Computed values

N/Ti-terminated TiN(100) with adsorbed CH₃CHC by rev-vdW-DF2 => nearest surface N distance from adsorbate C 1.40 angstrom, nearest surface Ti distance from adsorbate C 2.11 angstrom, max. C-C bond length (adsorbate) 1.50 angstrom, intramolecular C–H bond length of the adsorbed species 1.10 angstrom